* Zr3N2O3 (Cmc21), -1.5% biaxial strain in the (001) plane: DFT-r2SCAN harmonic mean of the directional hole effective masses 1.683 m_0, mean biaxial stress (tension positive) -5.852 GPa
* SiO₂ (#56): DFT-PBEsol (remark: doubtful) harmonic mean of the directional hole effective masses 2.297 m_0
* rhombohedral BiFeO₃ (#161), (0001) biaxial strain, ε = +1.2%: DFT-PBEsol (remark: doubtful) harmonic mean of the directional hole effective masses 3.344 m_0
* Ba₂ZrSnO₆ (#123): vdW-DF-cx (remark: doubtful) harmonic mean of the directional hole effective masses 1.138 m_0
* MoSSe (#186), uniaxial strain ∥ [11̄00]: +1.6%, transverse dimensions constant: TASK harmonic mean of the directional hole effective masses 0.698 m_0
* cubic K₂TeCl₆: DFT-PBE harmonic mean of the directional hole effective masses 1.775 m_0
* SnSi₃O₈ (#71): DFT-PBEsol harmonic mean of the directional hole effective masses 1.373 m_0
* GaAlSb₂ (#115): optB88-vdW harmonic mean of the directional hole effective masses 0.060 m_0, Voigt–Reuss–Hill shear modulus 29.18 GPa, Young's modulus (Voigt–Reuss–Hill average) 72.36 GPa, elastic stiffness constant C11 90.15 GPa, elastic stiffness constant C12 16.63 GPa
* Mg₃ZnO₄ (#166), (0001) biaxial strain, ε = -1%: DFT-PBE harmonic mean of the directional hole effective masses 1.109 m_0, elastic strain energy 2.416 meV/atom, mean biaxial stress (tension positive) -3.736 GPa
* In₃GaSe₃S, two-dimensional (2D) nanosheet, under an in-plane biaxial strain of +0.75%: DFT-PBEsol (remark: doubtful) harmonic mean of the directional hole effective masses 6.825 m_0
* PbMgSSe (#25): DFT-PBEsol (remark: doubtful) harmonic mean of the directional hole effective masses 0.501 m_0
* InGaAlAs₃ (#44): DFT (LDA) harmonic mean of the directional hole effective masses 0.092 m_0
* SnI2 (Pnma): DFT (LDA) harmonic mean of the directional hole effective masses 0.966 m_0
* AgSbCl₄ (#12), +3% (100) biaxial strain, out-of-plane dimension fixed: PBE+D3(BJ) (remark: doubtful) harmonic mean of the directional hole effective masses 2.323 m_0
* zinc blende CdS, (111) biaxial strain, ε = -1.5%: DFT-PBE harmonic mean of the directional hole effective masses 0.293 m_0, elastic strain energy 3.535 meV/atom, mean biaxial stress (tension positive) -1.399 GPa; vs experiment: unstrained CdS (phase not stated): hole mass 0.8 m_e (weighted average)
* RbVBr₃ (#194): DFT-PBE (remark: doubtful) harmonic mean of the directional hole effective masses 2.765 m_0